DFT results

Ti$_{5}$NbCo$_{4}$ (110) surface (No. 123), slab thickness = 8.3 Å by r2SCAN meta-GGA (remark: doubtful) => average nearest-neighbor distance 2.502 Å, vertical distance between the film's topmost and bottommost nuclei 6.479 Å, shortest interatomic distance 2.382 Å